AlF3 in Pm-3m, neutral F interstitial, 32-atom cell by r2SCAN => largest host-atom relaxation distance 0.029 Å
ZrSiC2 in R3m, neutral O interstitial, 64-atom cell by r2SCAN => largest host-atom relaxation distance 0.564 Å
WS₃ in Imma, No. 74, neutral Li interstitial defect, 32-atom host supercell by PBEsol => largest host-atom relaxation distance 0.121 Å
InLiO in P4/mmm, No. 123, neutral native In interstitial, 24-atom host supercell by PBEsol => largest host-atom relaxation distance 1.913 Å
ZrTiCSe in R3m, No. 160, neutral native Zr interstitial, 28-atom host supercell by PBEsol => largest host-atom relaxation distance 0.761 Å
LaAgO2 in R-3m, neutral O interstitial, 28-atom cell by PBE => largest host-atom relaxation distance 0.205 Å
C15 ZrV2 in Fd-3m, neutral V vacancy, 24-atom cell by r2SCAN => largest host-atom relaxation distance 0.130 Å
GeSi₄ in C2, No. 5, neutral native Si interstitial, 30-atom host supercell by PBEsol => largest host-atom relaxation distance 0.153 Å
In3GaP3Sb in Pm, neutral In interstitial, 32-atom cell by PBEsol => largest host-atom relaxation distance 2.572 Å
TiHfCN in P4/mmm, No. 123, neutral H interstitial defect, 32-atom host supercell by PBEsol => largest host-atom relaxation distance 0.181 Å
YAP (YAlO₃), neutral O vacancy (4-fold site), 40-atom host supercell by r2SCAN => largest host-atom relaxation distance 0.040 Å
PbTiO₃ in P4mm, No. 99, neutral H interstitial defect, 30-atom host supercell by LDA => largest host-atom relaxation distance 0.232 Å
HfTiSi₂ in Pmc2₁, No. 26, neutral H interstitial defect, 32-atom host supercell by PBEsol => largest host-atom relaxation distance 0.059 Å
omega-phase Ti, neutral H interstitial defect, 36-atom host supercell by PBEsol => largest host-atom relaxation distance 0.072 Å
Mg2CdZn2O5 in Cm, neutral Cd interstitial, 30-atom cell by r2SCAN => largest host-atom relaxation distance 2.392 Å
HfCoSi in Imm2, No. 44, neutral native Co interstitial, biaxial ε∥ = -0.75%, (110) plane in the ordered lattice's basis, cell size 24 atoms by PBEsol => largest host-atom relaxation distance 0.124 Å
Cu in Fm3̄m, No. 225, neutral N interstitial defect, 27-atom host supercell by PBEsol => largest host-atom relaxation distance 0.111 Å
TiNbAlC in P3̄m1, No. 164, neutral native C interstitial, 32-atom host supercell by PBE => largest host-atom relaxation distance 0.189 Å
NaBa₆Sc in P6̄m2, No. 187, neutral native Sc interstitial, 24-atom host supercell by PBE => largest host-atom relaxation distance 0.962 Å
NaI in Fm-3m, neutral F interstitial, 32-atom cell by PBEsol => largest host-atom relaxation distance 0.528 Å
InAu₇O₄ in C2/m, No. 12, neutral native O interstitial, 36-atom host supercell by PBE => largest host-atom relaxation distance 2.082 Å
LaYTa2O8 in C2, neutral Cu interstitial, 24-atom cell by r2SCAN => largest host-atom relaxation distance 0.202 Å
TiZrN2 in P4/mmm, neutral H interstitial, 32-atom cell by PBE => largest host-atom relaxation distance 0.197 Å
Ta₂NbN₃ in P6̄2c, No. 190, neutral native N interstitial, 36-atom host supercell by PBEsol => largest host-atom relaxation distance 0.088 Å